DFT results

Crystal, Space group, Functional, Volume [Å3/atom]
Cd1 Ge1 N2, "I-42d, tetragonal", r²SCAN+rVV10, 13.0
B2 O4 Ra1, "C2/m, monoclinic", r²SCAN+rVV10, 12.4